Simulation summary

Ga5Al2Sb7 in P1, neutral Sb vacancy (site 3 of 4), 28-atom cell, from the pure elements / DFT-HSE06 (remark: doubtful: it includes the strain energy of another functional's geometry) / defect formation enthalpy ΔHf: 3.67 eV